Simulation summary

ordered LiBr₀.₅I₀.₅ (space group P4/mmm); DFT (LDA) (remark: without LO-TO splitting); highest phonon wavenumber at q = 0 (without LO–TO splitting): 293 cm^-1